First-principles data

Cs6HgBi2 (#225); PBE; formation energy: -0.1 eV/atom
lutetium borate (#62); r²SCAN; formation energy: -3.2 eV/atom
Y(BH4)Br2 (#23); r²SCAN+rVV10; formation energy: -0.9 eV/atom
thallium antimony sulfide (#2); r²SCAN+rVV10; formation energy: -0.4 eV/atom
copper(I) telluride (#14); r²SCAN; formation energy: -0.1 eV/atom; vs measured: Cu2Te (phase not stated): formation enthalpy -10 kcal/mol (298 K)
KYCu2As2 (#164); r²SCAN; formation energy: -0.8 eV/atom
Li4ZnO3 (#8); r²SCANh; formation energy: -1.9 eV/atom
Sr3TaO4(PO4) (#160); r²SCAN+rVV10; formation energy: -3.2 eV/atom
Y4Bi2O9 (#12); r²SCAN; formation energy: -3.0 eV/atom
Cu2PdCl4 (#14); r²SCAN+rVV10; formation energy: -0.7 eV/atom
CaMgP2S6 (R3); r²SCAN; formation energy: -1.0 eV/atom
AgMn3CrSe5 (#160); r²SCAN; formation energy: -0.8 eV/atom